RhI2Br (#12) by r2SCAN+D4 → minimum VB1–VB2 splitting over states near the VBM 0.12 eV, effective hole mass m_h* along the direction of smallest mass 2.37 m_e, effective hole mass m_h* along the direction of largest mass 3.88 m_e, energy separation to the next band at the valence band maximum 0.38 eV, average in-plane hole effective mass 2.76 m_e, absolute CBM offset between spin channels 0.00 eV